When a neutral As vacancy (site 2 of 6) in GaAl3B2As6 (Cm) (36-atom cell) is calculated with DFT-PBE, the theoretical HOMO-LUMO gap is 0.000 eV.
When In₃GaSe₂S₂ (P3m1, trigonal) (at a (0001) biaxial strain of +1.5%) is calculated with vdW-DF-cx, the theoretical HOMO-LUMO gap is 0.187 eV.